Calculated properties

HSE06 on r²SCAN geometries predicts that an O atom (bonded to 2 In and 1 Zn; 2.88 Å from the defect) at interstitial H (charge -1; as H on metal; nearest metals In at 1.8 Å, In at 2.9 Å, Zn at 3.3 Å, In at 3.4 Å and Zn at 3.5 Å) in low-density a-InGaZnO₄ (ρ = 5.24 g/cm³) (remark: such values missed their lab check; a learned potential made the glass; usually not the lowest form at this charge) has a NQCC C_Q for ¹⁷O of 4.34 MHz.